Simulation summary

crystal; case; method; remark; result
amorphous Ga2O3 (a-Ga2O3); "O atom (bonded to 3 Ga; 2.49 Å from the defect) at an O vacancy with one H 2.3 Å away (charge -1; as H on metal; the missing O was bonded to 3 Ga; the metals nearest to the vacant site are Ga at 1.0 Å, Ga at 1.7 Å, Ga at 3.0 Å, Ga at 3.5 Å and Ga at 3.6 Å)"; r²SCAN; "such values missed their lab check; a learned potential made the glass; metals trap two of the electrons; includes a lasting rearrangement of the glass"; "¹⁷O C_Q 6.21 MHz; quadrupolar asymmetry parameter η_Q 0.24"
amorphous In-Ga-O with In:Ga = 1:5; "O atom (bonded to 1 In and 2 Ga; 3.66 Å from the defect) at an O vacancy (charge 0; the missing O was bonded to 1 In and 2 Ga; nearest metals Ga at 1.5 Å, Ga at 1.7 Å, In at 2.2 Å, Ga at 3.5 Å and Ga at 3.6 Å)"; r²SCAN; "such values missed their lab check; a learned potential made the glass"; "¹⁷O C_Q 6.07 MHz; quadrupolar asymmetry parameter η_Q 0.38"
amorphous Ga-Zn-O with Ga:Zn = 1:1; O atom (bonded to 1 Ga and 3 Zn at 1.90 to 1.98 Å), defect-free quenched configuration #6; LAK on r2SCAN geometries; "such values missed their lab check; a learned potential made the glass"; ¹⁷O C_Q 2.53 MHz
amorphous Ga-Zn-O with Ga:Zn = 2:1; "O atom (bonded to 3 Ga; 3.11 Å from the defect) at an O vacancy (charge 0; the missing O was bonded to 2 Ga and 2 Zn; nearest metals Zn at 2.1 Å, Ga at 2.2 Å, Ga at 2.2 Å, Zn at 2.3 Å and Ga at 3.5 Å)"; r²SCAN; "such values missed their lab check; a learned potential made the glass; the sign means little, as η is near 1"; "¹⁷O C_Q 4.07 MHz; quadrupolar asymmetry parameter η_Q 0.92"
amorphous phase of In-Ga-Zn-O with 1:1:2 cation stoichiometry; "O atom (of a hydroxyl; neighbours Zn at 2.01 Å (which has 4 O), Zn at 2.02 Å (4 O), Zn at 2.03 Å (3 O); H at 0.987 Å; 0.99 Å from the defect) at interstitial H (charge -1; as a hydroxyl; nearest metals Zn at 2.4 Å, Zn at 2.4 Å, Zn at 2.5 Å, Zn at 2.8 Å and In at 2.9 Å)"; r²SCAN; "such values missed their lab check; a learned potential made the glass; it may ionize in a larger cell; metals trap two of the electrons, and in HSE06 such forms are almost never as stable as charge +1; includes a lasting rearrangement of the glass"; "¹⁷O C_Q -5.25 MHz; quadrupolar asymmetry parameter η_Q 0.13"
amorphous phase of In-Ga-Zn-O with 3:2:1 cation stoichiometry; O atom (bonded to 1 In, 1 Ga and 1 Zn at 1.88 to 2.11 Å), defect-free quenched configuration #3; r2SCAN with semicore states; "such values missed their lab check; a learned potential made the glass"; ¹⁷O C_Q 2.64 MHz
amorphous phase of In-Ga-Zn-O with 1:4:1 cation stoichiometry; "O atom (bonded to 3 Ga and 1 Zn; 3.58 Å from the defect) at interstitial H (charge +1; as a hydroxyl; nearest metals Zn at 2.5 Å, Ga at 2.5 Å, Ga at 2.6 Å, Zn at 2.6 Å and Ga at 2.7 Å)"; HSE06 on r2SCAN geometries; "such values missed their lab check; a learned potential made the glass"; ¹⁷O C_Q -2.69 MHz
amorphous In-Zn oxide (In:Zn = 1:5); "O atom (bonded to 1 In and 3 Zn; 3.14 Å from the defect) at an O vacancy holding two H (charge 0; as two H on metals; the missing O was bonded to 4 Zn; nearest metals Zn at 1.9 Å, Zn at 1.9 Å, Zn at 2.3 Å, Zn at 2.4 Å and Zn at 3.1 Å)"; HSE06 on r2SCAN geometries; "such values missed their lab check; a learned potential made the glass"; ¹⁷O C_Q 2.21 MHz